* ZnAs in P-1, cell parameters taken from ZnP: mBEEF density of states within about 0.2 eV of the Fermi level 0.055 states/eV per atom